CaAl2Se4 [I422, #97] / mTASK (remark: doubtful) / hole mass (harmonic mean over directions) 1.069 m_e
MgCdZn3Te5 [Imm2] / PBEsol / hole mass (harmonic mean over directions) 0.241 m_e / shear modulus (Hill average) 18.07 GPa / Young's modulus (Hill average) 47.83 GPa / Poisson's ratio (Hill average) 0.323 / longitudinal speed of sound in a polycrystal 3.597 km/s
Sc4Se3S3 [C2/m, #12] / GLLB-SC / hole mass (harmonic mean over directions) 0.565 m_e
SbSeCl [R-3m, #166], two-dimensional (2D) nanosheet, 2L / PBEsol+D3(BJ) / hole mass (harmonic mean over directions) 0.969 m_e